Simulation summary

According to r2SCAN, the (010) surface of Zn5Ga12O2N14 in Imm2 (remark: may be polar) has a surface energy γ of 1.02 J m-2.
At the HSE06 level, GeOF<sub>2</sub> in Pna2<sub>1</sub> shows a total magnetic moment per atom of 0.00 μB per atom.